Simulation summary

Ni8AlP2 [#71] was studied in r2SCAN, where its 400–700 nm absorption cross section per volume of a sphere in water in the small-particle limit equals 21 μm²/μm³ and its 700–1350 nm absorption cross section per volume of a sphere in water in the small-particle limit equals 4.3 μm²/μm³.
Mg8PtGa2 [C2/m] was studied in r2SCAN, where its 400–700 nm absorption cross section per volume of a sphere in water in the small-particle limit equals 9.9 μm²/μm³ and its 700–1350 nm absorption cross section per volume of a sphere in water in the small-particle limit equals 3.3 μm²/μm³.
CaZn4 [#63] was studied in r2SCAN, where its 400–700 nm absorption cross section per volume of a sphere in water in the small-particle limit equals 20 μm²/μm³ and its 700–1350 nm absorption cross section per volume of a sphere in water in the small-particle limit equals 3.4 μm²/μm³.
Within r2SCAN, MgScS2 [R-3m] is found to have a 400–700 nm absorption cross section per volume of a sphere in water in the small-particle limit of 7.3 μm²/μm³ and a 700–1350 nm absorption cross section per volume of a sphere in water in the small-particle limit of 24 μm²/μm³.
Within r2SCAN, Sr2Rh2As [#15] is found to have a 400–700 nm absorption cross section per volume of a sphere in water in the small-particle limit of 19 μm²/μm³ and a 700–1350 nm absorption cross section per volume of a sphere in water in the small-particle limit of 4.3 μm²/μm³.
YSc5Se6 [C2/m] was studied in r2SCAN, where its 400–700 nm absorption cross section per volume of a sphere in water in the small-particle limit equals 42 μm²/μm³ and its 700–1350 nm absorption cross section per volume of a sphere in water in the small-particle limit equals 9.2 μm²/μm³.
Within r2SCAN, YOsGeSi [#11] is found to have a 400–700 nm absorption cross section per volume of a sphere in water in the small-particle limit of 11 μm²/μm³ and a 700–1350 nm absorption cross section per volume of a sphere in water in the small-particle limit of 6.9 μm²/μm³.
YNi2Cu3 [#191] was studied in r2SCAN, where its 400–700 nm absorption cross section per volume of a sphere in water in the small-particle limit equals 18 μm²/μm³ and its 700–1350 nm absorption cross section per volume of a sphere in water in the small-particle limit equals 4.9 μm²/μm³.
LuMgAu2 [#225] was studied in r2SCAN, where its 400–700 nm absorption cross section per volume of a sphere in water in the small-particle limit equals 41 μm²/μm³ and its 700–1350 nm absorption cross section per volume of a sphere in water in the small-particle limit equals 1.4 μm²/μm³.
Ta2W5Mo5 [C2/m] was studied in r2SCAN, where its 400–700 nm absorption cross section per volume of a sphere in water in the small-particle limit equals 10 μm²/μm³ and its 700–1350 nm absorption cross section per volume of a sphere in water in the small-particle limit equals 4.3 μm²/μm³.
Rh2IrPt2 [#71] was studied in r2SCAN, where its 400–700 nm absorption cross section per volume of a sphere in water in the small-particle limit equals 7.4 μm²/μm³ and its 700–1350 nm absorption cross section per volume of a sphere in water in the small-particle limit equals 1.4 μm²/μm³.
Within r²SCAN+rVV10, Y4Sb2AsSe [P2/m] is found to have a 400–700 nm absorption cross section per volume of a sphere in water in the small-particle limit of 11 μm²/μm³ and a 700–1350 nm absorption cross section per volume of a sphere in water in the small-particle limit of 7.4 μm²/μm³.
Pd6AlSb2 [P-62m] was studied in r2SCAN, where its 400–700 nm absorption cross section per volume of a sphere in water in the small-particle limit equals 17 μm²/μm³ and its 700–1350 nm absorption cross section per volume of a sphere in water in the small-particle limit equals 4.9 μm²/μm³.
Within r2SCAN, Sc4GeCAs [#107] is found to have a 400–700 nm absorption cross section per volume of a sphere in water in the small-particle limit of 13 μm²/μm³ and a 700–1350 nm absorption cross section per volume of a sphere in water in the small-particle limit of 6.6 μm²/μm³.
Within r2SCAN, LiMgGe [Pmmn] is found to have a 400–700 nm absorption cross section per volume of a sphere in water in the small-particle limit of 9.5 μm²/μm³ and a 700–1350 nm absorption cross section per volume of a sphere in water in the small-particle limit of 3.0 μm²/μm³.
Within r2SCAN, La3Cu4P4F2 [#139] is found to have a 400–700 nm absorption cross section per volume of a sphere in water in the small-particle limit of 12 μm²/μm³ and a 700–1350 nm absorption cross section per volume of a sphere in water in the small-particle limit of 4.2 μm²/μm³.
Y3TiPd12 [#123] was studied in r2SCAN, where its 400–700 nm absorption cross section per volume of a sphere in water in the small-particle limit equals 9.0 μm²/μm³ and its 700–1350 nm absorption cross section per volume of a sphere in water in the small-particle limit equals 3.5 μm²/μm³.
LaNiPdGa2 [#129] was studied in r2SCAN, where its 400–700 nm absorption cross section per volume of a sphere in water in the small-particle limit equals 24 μm²/μm³ and its 700–1350 nm absorption cross section per volume of a sphere in water in the small-particle limit equals 5.3 μm²/μm³.
Within r2SCAN, Cu6AuZn [#187] is found to have a 400–700 nm absorption cross section per volume of a sphere in water in the small-particle limit of 23 μm²/μm³ and a 700–1350 nm absorption cross section per volume of a sphere in water in the small-particle limit of 2.5 μm²/μm³.
Within r2SCAN, Ba6Au5Sn [Immm] is found to have a 400–700 nm absorption cross section per volume of a sphere in water in the small-particle limit of 32 μm²/μm³ and a 700–1350 nm absorption cross section per volume of a sphere in water in the small-particle limit of 8.7 μm²/μm³.
Ag2Zn3Al4 [#156] was studied in r2SCAN, where its 400–700 nm absorption cross section per volume of a sphere in water in the small-particle limit equals 3.3 μm²/μm³ and its 700–1350 nm absorption cross section per volume of a sphere in water in the small-particle limit equals 0.90 μm²/μm³.
Within r²SCAN+rVV10, La4GeBiSe2 [#10] is found to have a 400–700 nm absorption cross section per volume of a sphere in water in the small-particle limit of 12 μm²/μm³ and a 700–1350 nm absorption cross section per volume of a sphere in water in the small-particle limit of 6.2 μm²/μm³.
Mg4Pt2InGa [#187] was studied in r2SCAN, where its 400–700 nm absorption cross section per volume of a sphere in water in the small-particle limit equals 20 μm²/μm³ and its 700–1350 nm absorption cross section per volume of a sphere in water in the small-particle limit equals 6.4 μm²/μm³.
Within r2SCAN, Sr2CaAg3Sn4 [P-4m2] is found to have a 400–700 nm absorption cross section per volume of a sphere in water in the small-particle limit of 24 μm²/μm³ and a 700–1350 nm absorption cross section per volume of a sphere in water in the small-particle limit of 5.2 μm²/μm³.
Nb5W3 [#123] was studied in r2SCAN, where its 400–700 nm absorption cross section per volume of a sphere in water in the small-particle limit equals 11 μm²/μm³ and its 700–1350 nm absorption cross section per volume of a sphere in water in the small-particle limit equals 4.4 μm²/μm³.
Sr2AuGa5 [Cmcm] was studied in r2SCAN, where its 400–700 nm absorption cross section per volume of a sphere in water in the small-particle limit equals 14 μm²/μm³ and its 700–1350 nm absorption cross section per volume of a sphere in water in the small-particle limit equals 4.7 μm²/μm³.
Within r2SCAN, Ca2Zn6Ge3 [#189] is found to have a 400–700 nm absorption cross section per volume of a sphere in water in the small-particle limit of 7.7 μm²/μm³ and a 700–1350 nm absorption cross section per volume of a sphere in water in the small-particle limit of 4.3 μm²/μm³.
Within r2SCAN, Au2Ga3Al [#115] is found to have a 400–700 nm absorption cross section per volume of a sphere in water in the small-particle limit of 14 μm²/μm³ and a 700–1350 nm absorption cross section per volume of a sphere in water in the small-particle limit of 3.8 μm²/μm³.
Within r2SCAN, TiMn2Ga4 [#139] is found to have a 400–700 nm absorption cross section per volume of a sphere in water in the small-particle limit of 12 μm²/μm³ and a 700–1350 nm absorption cross section per volume of a sphere in water in the small-particle limit of 5.6 μm²/μm³.
Within r2SCAN, IrPt5Zn6 [#10] is found to have a 400–700 nm absorption cross section per volume of a sphere in water in the small-particle limit of 20 μm²/μm³ and a 700–1350 nm absorption cross section per volume of a sphere in water in the small-particle limit of 5.5 μm²/μm³.
Within r2SCAN, CaAg8Ga4 [I4/mmm] is found to have a 400–700 nm absorption cross section per volume of a sphere in water in the small-particle limit of 15 μm²/μm³ and a 700–1350 nm absorption cross section per volume of a sphere in water in the small-particle limit of 3.5 μm²/μm³.
Within r2SCAN, Ca2Ag [#189] is found to have a 400–700 nm absorption cross section per volume of a sphere in water in the small-particle limit of 60 μm²/μm³ and a 700–1350 nm absorption cross section per volume of a sphere in water in the small-particle limit of 4.8 μm²/μm³.